Calculated properties

| crystal | symmetry | system | method | remark | result |
|---|---|---|---|---|---|
| SnSiGe₈C₂ | Cm | +0.8% biaxial strain in the (010) plane | PET-MAD-S 1.6 (machine-learned potential) | - | E_strained − E_unstrained 1.436 meV/atom; average in-plane stress (tensile positive) 1.440 GPa |
| SiSn | P63mc | +1% biaxial strain in the (0001) plane | GFN1-xTB (tight binding) | - | E_strained − E_unstrained 1.942 meV/atom; average in-plane stress (tensile positive) 1.126 GPa |
| Sb₂Te₃ | R3̄m | -1% biaxial strain in the (0001) plane | CHGNet 0.3.0+D3(BJ) (machine-learned potential) | - | E_strained − E_unstrained 0.378 meV/atom; average in-plane stress (tensile positive) -0.217 GPa |
| intermetallic Co₃NiCu | R3m | +1.6% uniaxial strain along [0001], other dimensions held | EAM (force field) | - | E_strained − E_unstrained 2.491 meV/atom; uniaxial stress σ (positive in tension) 4.311 GPa |
| B4 ZnO | - | -1.6% biaxial strain in the (0001) plane | Tersoff (force field) | - | E_strained − E_unstrained 4.263 meV/atom; average in-plane stress (tensile positive) -3.679 GPa |
| AgCs₂SbBr₆ double perovskite | Fm3̄m | -3% biaxial strain in the (001) plane | PET-OMat-S (machine-learned potential) | - | E_strained − E_unstrained 7.586 meV/atom; average in-plane stress (tensile positive) -1.263 GPa |
| CoCu2Al | Immm | +0.75% biaxial strain in the (001) plane | EAM (force field) | - | E_strained − E_unstrained 0.927 meV/atom; average in-plane stress (tensile positive) 1.530 GPa |
| lead tin selenide PbSn₂Se₃ | P3̄m1 | -4.5% uniaxial strain along [0001], other dimensions held | PBEsol | - | E_strained − E_unstrained 14.06 meV/atom; uniaxial stress σ (positive in tension) -3.732 GPa |
| tantalum niobium carbide TaNb₂C₃ | P6̄m2 | -1.2% biaxial strain in the (0001) plane | PET-MAD-S 1.6 (machine-learned potential) | - | E_strained − E_unstrained 7.448 meV/atom; average in-plane stress (tensile positive) -8.016 GPa |
| SnGe₃Se₂Te₂ | Pm | -3% biaxial strain in the (001) plane | rev-vdW-DF2 | - | E_strained − E_unstrained 16.98 meV/atom; average in-plane stress (tensile positive) -3.300 GPa |
| Al3Ni2 | R-3m | +2% uniaxial strain along [0001], other dimensions held | EAM (force field) | - | E_strained − E_unstrained 3.196 meV/atom; uniaxial stress σ (positive in tension) 3.542 GPa |
| strontium zirconium oxide SrZrO₃ | Imma | -1.6% biaxial strain in the (001) plane | PET-OMat-S+D3(BJ) (machine-learned potential) | - | E_strained − E_unstrained 6.283 meV/atom; average in-plane stress (tensile positive) -4.614 GPa |
| h-ScN | P63/mmc | -2% uniaxial strain along [0001] | PBEsol0 | doubtful: it includes the strain energy of another functional's geometry | E_strained − E_unstrained 4.760 meV/atom |
| TiNbVN3 | Imm2 | +1.5% uniaxial strain along [100] | SevenNet-l3i5 (machine-learned potential) | - | E_strained − E_unstrained 1.824 meV/atom; uniaxial stress σ (positive in tension) 3.971 GPa |
| HgZnSSe | Pmm2 | -1.5% biaxial strain in the (001) plane | r2SCAN | - | E_strained − E_unstrained 2.187 meV/atom; average in-plane stress (tensile positive) -0.949 GPa |
| famatinite-type AlGa₃As₄ | - | +0.5% biaxial strain in the (100) plane | r2SCAN | - | E_strained − E_unstrained 0.384 meV/atom; average in-plane stress (tensile positive) 0.598 GPa |